Computed values

Calculations on AuNiP [P4/nmm] with PBEsol yield an enthalpy of formation of -0.1 eV per atom.

With PBEsol, we obtain for HfMo₃N₄ [Pm3̄m] (remark: doubtful: two programs disagree under PBEsol) an enthalpy of formation of -0.6 eV per atom.

Calculations on BaOs2O6 [P-31m] with HSE06 yield an enthalpy of formation of -1.3 eV per atom.

Calculations on CuInSiTe₄ [I4̄] with MS2 (remark: doubtful: it includes the strain energy of another functional's geometry) yield an enthalpy of formation of -0.1 eV per atom.

With WC, we obtain for NaAsS2 [Pm] an enthalpy of formation of -0.6 eV per atom.

With RPA@r2SCAN, we obtain for SrSnP [P4/nmm] (remark: doubtful: it includes the strain energy of another functional's geometry) an enthalpy of formation of -0.8 eV per atom.

Calculations on Fe₇Pd [Im3̄m] with SevenNet-0 (machine-learned potential) yield an enthalpy of formation of 0.0 eV per atom.

Calculations on Na₂MgSiSe₄ [I4̄2m] with PBEsol yield an enthalpy of formation of -0.9 eV per atom.